KCa7GaSn6Te7O42 in P1 was studied in r2SCAN+rVV10, where its crystal density equals 5.12 g/cm³, its energy relative to competing phases equals 40 meV/atom and its cohesive energy equals 4.76 eV atom⁻¹.